Computed values

Within PBEsol+DMFT, Pt3Pd7 (Amm2) is found to have a largest persistent d-electron local moment in the paramagnet of 0.112 Bohr magnetons, a max. instantaneous d moment of 0.779 Bohr magnetons and a quasiparticle mass enhancement of 1.115.

the Co-Pt-Ni compound Co2PtNi4 (Imm2) was studied in PBEsol+DMFT, where its largest persistent d-electron local moment in the paramagnet equals 1.277 Bohr magnetons, its max. instantaneous d moment equals 1.762 Bohr magnetons and its quasiparticle mass enhancement equals 2.613.

Within PBEsol+DMFT, NbSi2O6 (P-31m) (+0.75% uniaxial strain along [0001]) is found to have a largest persistent d-electron local moment in the paramagnet of 0.937 Bohr magnetons and a max. instantaneous d moment of 1.475 Bohr magnetons.

Within PBEsol+DMFT, CuF2 (I4/mmm) (remark: not the ground state) is found to have a largest persistent d-electron local moment in the paramagnet of 0.975 Bohr magnetons and a max. instantaneous d moment of 0.988 Bohr magnetons.

Fe3CoPt2 (C2/m) was studied in PBEsol+DMFT, where its largest persistent d-electron local moment in the paramagnet equals 2.324 Bohr magnetons and its max. instantaneous d moment equals 2.657 Bohr magnetons.

Within PBEsol+DMFT, the Ta-Mo-Co-Pt compound TaMoCo5Pt (C2) is found to have a largest persistent d-electron local moment in the paramagnet of 0.322 Bohr magnetons, a max. instantaneous d moment of 1.775 Bohr magnetons and a quasiparticle mass enhancement of 1.546.

the Mn-Fe-Pt-Co compound MnFe5PtCo (Amm2) (under 7.5 GPa) was studied in PBEsol+DMFT, where its largest persistent d-electron local moment in the paramagnet equals 2.964 Bohr magnetons and its max. instantaneous d moment equals 3.279 Bohr magnetons.

YRh2GaSn (P4/nmm) was studied in PBEsol+DMFT, where its largest persistent d-electron local moment in the paramagnet equals 0.047 Bohr magnetons, its max. instantaneous d moment equals 1.163 Bohr magnetons and its quasiparticle mass enhancement equals 1.047.

the Ti-Co-Cu compound TiCoCu (I4mm) (+2.4% (001) biaxial strain, out-of-plane dimension fixed) was studied in PBEsol+DMFT, where its largest persistent d-electron local moment in the paramagnet equals 0.432 Bohr magnetons, its max. instantaneous d moment equals 1.621 Bohr magnetons and its quasiparticle mass enhancement equals 1.568.

the Mn-Au compound Mn3Au5 (Cmmm) (under 6 GPa) was studied in PBEsol+DMFT, where its largest persistent d-electron local moment in the paramagnet equals 3.878 Bohr magnetons and its max. instantaneous d moment equals 3.957 Bohr magnetons.

Within PBEsol+DMFT, NbIr2 (P6/mmm) is found to have a largest persistent d-electron local moment in the paramagnet of 0.098 Bohr magnetons, a max. instantaneous d moment of 1.729 Bohr magnetons and a quasiparticle mass enhancement of 1.044.

Within PBEsol+DMFT, NiCoSe3 (nickel cobalt selenide) (Cmc21) is found to have a largest persistent d-electron local moment in the paramagnet of 0.252 Bohr magnetons, a max. instantaneous d moment of 1.436 Bohr magnetons and a quasiparticle mass enhancement of 1.345.

Within PBEsol+DMFT, CoAsS (P21/c) is found to have a largest persistent d-electron local moment in the paramagnet of 0.000 Bohr magnetons and a max. instantaneous d moment of 1.320 Bohr magnetons.

Within PBEsol+DMFT, the Rh-Pd-Pt compound RhPd2Pt2 (C2/m) is found to have a largest persistent d-electron local moment in the paramagnet of 0.305 Bohr magnetons, a max. instantaneous d moment of 1.296 Bohr magnetons and a quasiparticle mass enhancement of 1.166.

Ti2TaNbC3 (titanium tantalum niobium carbide) (Cm) was studied in PBEsol+DMFT, where its largest persistent d-electron local moment in the paramagnet equals 0.043 Bohr magnetons, its max. instantaneous d moment equals 1.675 Bohr magnetons and its quasiparticle mass enhancement equals 1.057.

the Mo-Mg compound MoMg6 (Fm-3m) was studied in PBEsol+DMFT, where its largest persistent d-electron local moment in the paramagnet equals 0.583 Bohr magnetons, its max. instantaneous d moment equals 1.880 Bohr magnetons and its quasiparticle mass enhancement equals 1.199.